First-principles data

Q: What does rev-vdW-DF2 give for an adlayer of EtCp on Co(0001) (cell cross-section 1.33 nm^2) (remark: not checked against measurements; at best metastable in rev-vdW-DF2; a forced packing, past saturation)?
A: The average formation energy per adsorbate with respect to CH<sub>4</sub> and H<sub>2</sub> gases, 4.5 adsorbates/nm² is 6.75 eV.

Q: What does RPBE//rev-vdW-DF2 give for N adlayer on the Si-terminated NiSi<sub>2</sub>(111) surface (cell cross-section 1.15 nm^2) (remark: not checked against measurements; the surface itself rearranges; at best metastable in rev-vdW-DF2; lies above a mixture of thinner and denser layers in rev-vdW-DF2; may be far too high, as forms that rebuild the surface were set aside)?
A: The ΔE<sub>f</sub> per adsorbate at 5.2 nm^-2 vs. N<sub>2</sub>(g), mean is 0.55 eV.

Q: What does rev-vdW-DF2 give for atomic silicon overlayer on the molybdenum (111) surface (cell cross-section 1.2 nm^2) (remark: lies above a mixture of thinner and denser layers in rev-vdW-DF2)?
A: The average formation energy per adsorbate with respect to SiH<sub>4</sub> and H<sub>2</sub> gases, 2.5 adsorbates/nm² is -1.91 eV.

Task: estimate the optB88-vdW//rev-vdW-DF2 result for an adlayer of N(CH3)2 on Al-terminated Al3Ta(110) (1.4 nm² cell) (remark: not checked against measurements; the surface itself rearranges; at best metastable in rev-vdW-DF2; a forced packing, past saturation; may be far too high, as forms that rebuild the surface were set aside).
Answer: integral formation energy per adsorbate at 7.2 nm⁻² coverage, vs. CH<sub>4</sub>(g), NH<sub>3</sub>(g) and H<sub>2</sub>(g) 1.96 eV

Q: What does r²SCAN+rVV10//rev-vdW-DF2 give for a layer of surface-bound H atoms on (021)-oriented ZrSi<sub>2</sub> with silicon termination (unit cell with c < a < b) (cell cross-section 0.92 nm^2) (remark: not checked against measurements; the surface itself rearranges)?
A: The ΔE<sub>f</sub> per adsorbate at 10.9 nm^-2 vs. H<sub>2</sub>(g), mean is -0.27 eV, the ΔE<sub>f</sub> per adsorbate at 15.3 nm^-2 vs. H<sub>2</sub>(g), mean is -0.21 eV and the ΔE<sub>f</sub> per adsorbate at 22.9 nm^-2 vs. H<sub>2</sub>(g), mean is -0.10 eV.

Q: What does r²SCAN+rVV10//rev-vdW-DF2 give for NH/Ni(111) (cell cross-section 0.85 nm^2) (remark: not checked against measurements; the surface itself rearranges; lies above a mixture of thinner and denser layers in rev-vdW-DF2)?
A: The average formation energy per adsorbate with respect to NH<sub>3</sub> and H<sub>2</sub> gases, 10.6 adsorbates/nm² is 0.21 eV.

Q: What does r²SCAN+rVV10//rev-vdW-DF2 give for an adlayer of Cp on Si-terminated IrSi(011) (axes b < a < c) (cell cross-section 1.57 nm^2) (remark: not checked against measurements; at best metastable in rev-vdW-DF2; a forced packing, past saturation)?
A: The average formation energy per adsorbate with respect to CH<sub>4</sub> and H<sub>2</sub> gases, 5.7 adsorbates/nm² is 6.79 eV.

Task: estimate the r²SCAN+rVV10//rev-vdW-DF2 result for an adlayer of SiH on Si-terminated tetragonal WSi2(112) (1.24 nm² cell) (remark: not checked against measurements; at best metastable in rev-vdW-DF2).
Answer: average formation energy per adsorbate with respect to SiH<sub>4</sub> and H<sub>2</sub> gases, 14.5 adsorbates/nm² 0.21 eV

Task: estimate the RPBE//rev-vdW-DF2 result for surface-bound SiH<sub>3</sub> on the mixed Co/Si-terminated (100) plane of CoSi (cell cross-section 1.17 nm^2) (remark: not checked against measurements; at best metastable in rev-vdW-DF2).
Answer: average formation energy per adsorbate with respect to SiH<sub>4</sub> and H<sub>2</sub> gases, 7.7 adsorbates/nm² -0.02 eV and average formation energy per adsorbate with respect to SiH<sub>4</sub> and H<sub>2</sub> gases, 10.2 adsorbates/nm² 0.56 eV

Q: What does r²SCAN+rVV10//rev-vdW-DF2 give for surface-bound CH<sub>3</sub>O on the mixed Hf/N-terminated (100) plane of HfN (cell cross-section 1.03 nm^2) (remark: not checked against measurements; the surface itself rearranges; the program warned about an electronic state; may be far too high, as forms that rebuild the surface were set aside)?
A: The integral formation energy per adsorbate at 12.7 nm⁻² coverage, vs. CH<sub>4</sub>(g), H<sub>2</sub>O(g) and H<sub>2</sub>(g) is -0.05 eV.

Q: What does RPBE//rev-vdW-DF2 give for NH<sub>2</sub> adlayer on Si-terminated Mo<sub>5</sub>Si<sub>3</sub>(110) (cell cross-section 1.01 nm^2) (remark: not checked against measurements; the surface itself rearranges)?
A: The average formation energy per adsorbate with respect to NH<sub>3</sub> and H<sub>2</sub> gases, 9.9 adsorbates/nm² is 0.04 eV, the average formation energy per adsorbate with respect to NH<sub>3</sub> and H<sub>2</sub> gases, 11.9 adsorbates/nm² is 0.19 eV, the average formation energy per adsorbate with respect to NH<sub>3</sub> and H<sub>2</sub> gases, 13.9 adsorbates/nm² is 0.39 eV and the average formation energy per adsorbate with respect to NH<sub>3</sub> and H<sub>2</sub> gases, 15.9 adsorbates/nm² is 0.69 eV.

Q: What does rev-vdW-DF2 give for HCOO/Rh(111) (cell cross-section 1.01 nm^2) (remark: at best metastable in rev-vdW-DF2; a forced packing, past saturation)?
A: The integral formation energy per adsorbate at 10.9 nm⁻² coverage, vs. H<sub>2</sub>O(g), CH<sub>4</sub>(g) and H<sub>2</sub>(g) is 2.22 eV and the integral formation energy per adsorbate at 11.9 nm⁻² coverage, vs. H<sub>2</sub>O(g), CH<sub>4</sub>(g) and H<sub>2</sub>(g) is 2.63 eV.

Task: estimate the optB88-vdW//rev-vdW-DF2 result for atomic boron overlayer on the ruthenium (10-15) surface (cell cross-section 1.35 nm^2) (remark: the surface itself rearranges; may be far too high, as forms that rebuild the surface were set aside).
Answer: average formation energy per adsorbate with respect to BH<sub>3</sub> and H<sub>2</sub> gases, 17.7 adsorbates/nm² -1.32 eV and average formation energy per adsorbate with respect to BH<sub>3</sub> and H<sub>2</sub> gases, 20.7 adsorbates/nm² -1.26 eV

Q: What does r²SCAN+rVV10//rev-vdW-DF2 give for the Si-terminated PtSi(011) surface with adsorbed F atoms (lattice axes b < a < c) (cell cross-section 1.58 nm^2) (remark: not checked against measurements; the surface itself rearranges; may be far too high, as forms that rebuild the surface were set aside)?
A: The ΔE<sub>f</sub> per adsorbate at 6.3 nm^-2 vs. F<sub>2</sub>(g), mean is -4.64 eV and the ΔE<sub>f</sub> per adsorbate at 10.1 nm^-2 vs. F<sub>2</sub>(g), mean is -4.13 eV.

Task: estimate the r²SCAN+rVV10//rev-vdW-DF2 result for an adlayer of Cp on Si-terminated C54-TiSi2(111) (cell cross-section 1.82 nm^2) (remark: not checked against measurements; a forced packing, past saturation).
Answer: average formation energy per adsorbate with respect to CH<sub>4</sub> and H<sub>2</sub> gases, 6.6 adsorbates/nm² 7.70 eV

Task: estimate the r²SCAN+rVV10//rev-vdW-DF2 result for surface-bound NH on the mixed Co/Si-terminated (110) plane of CoSi<sub>2</sub> (cell cross-section 1.21 nm^2) (remark: not checked against measurements; the surface itself rearranges; a structure isn't fully relaxed; may be far too high, as forms that rebuild the surface were set aside).
Answer: average formation energy per adsorbate with respect to NH<sub>3</sub> and H<sub>2</sub> gases, 14.8 adsorbates/nm² -0.20 eV